Calculated properties

hydroxyl-terminated β-Ga2O3(010), 5.8 terminal OH and 5.8 bridging OH per nm², reaction O-H* + ZnMe2 → O-ZnMe* + CH4 (first ligand exchange), 1.37 nm² cell
functional: HSE06-D3(BJ)//r2SCAN+rVV10
remark: not checked against measurements
ΔE_ads before reaction (negative if bound): -0.74 eV
net reaction energy including product desorption, from separated reactants to separated products: -1.95 eV
ΔE_rxn from the separated reactants to the adsorbed products, prior to desorption: -2.10 eV
energy needed to release the adsorbed product into the gas phase: 0.15 eV

cubic In4AsP3 in P-43m, Cl dopant on a P site, an ordered alloy
functional: r2SCAN+rVV10 with HSE06 band edges
highest stable charge state: 2 e
lower limit of the stable charge states: 0.00 e

SiBr2Cl* → SiBr2* + Cl* on the Si-terminated tetragonal WSi2(112) surface
functional: harmonic transition-state theory on optB88-vdW//rev-vdW-DF2
remark: the same calculation in rev-vdW-DF2 missed its lab check on barriers
log10 of the forward rate constant in s⁻¹ at 200 °C: 9.1
log10 of the forward rate constant in s⁻¹ at 300 °C: 9.7
log10 of the forward rate constant in s⁻¹ at 400 °C: 10.1
lg(k_rev/s⁻¹) at 300 °C, site-normalised, unit coverages: 6.2

pseudomorphic Ni on W(100)
functional: RPBE
remark: the same calculation in r2SCAN+rVV10 missed its lab check on wetting
formation energy per atom of monolayer 1 relative to the unstrained bulk metal (negative = wetting): -0.85 eV
differential formation energy per atom of monolayer 2 (reference: unstrained bulk metal): -0.20 eV
differential formation energy per atom of monolayer 3 (reference: unstrained bulk metal): 0.41 eV
Δγ for the first monolayer, bulk-metal reference: -1.33 J m⁻²
binding energy per atom of the first monolayer relative to free atoms (positive = bound): 4.98 eV
subsurface burial energy of the first monolayer, per atom (negative if burial is favored): 1.20 eV

Ba-doped tetragonal (P42/nmc) Hf0.5Zr0.5O2 with Ba on 3.12% of cation sites and compensating vacancies on 1.56% of O sites, clamped to the polar phase's (111) plane at +1% biaxial strain, in its own lowest orientation, one quasi-random Zr16Hf15BaO63 cell
functional: r2SCAN+rVV10
remark: the tetragonal cell is distorted, and is tetragonal only on average
average Bader charge of Ba: 1.54 e
average Bader charge of Hf: 2.73 e
average Bader charge of Zr: 2.69 e
average Bader charge of O: -1.36 e

C in Fd-3m, Sc on C's site, charge -1
functional: r2SCAN
Sc off-centering distance d_off: 0.00 angstrom

second intermediate in the aqueous cleavage of the Hf-N bond of Hf(OH)3-NH2 (a cluster model of the oxidised surface of a nitride of Hf) by HF2⁻, 3 further explicit waters, etchant at 1 mol/L, a path on which the metal first binds the new group; at this point: with the bond whole and a new group other than water on the metal
functional: B3LYP-D4/C-PCM
Hf–N distance to the leaving group: 2.412 angstrom

the aqueous equilibrium [Fe(H2O)6]²⁺ + C6H5N3 ⇌ [Fe(C6H5N3)(H2O)5]²⁺ + H2O, ligand, in any protonation state: benzotriazole
functional: PBE0-D3(BJ)/SMD//B3LYP-D4 with 12 explicit outer waters
remark: the same calculation in ωB97M-V/SMD missed its lab check; the method's mean absolute error on like measurements is 2.2 log units
common logarithm of the equilibrium binding constant at 25 °C: 0.7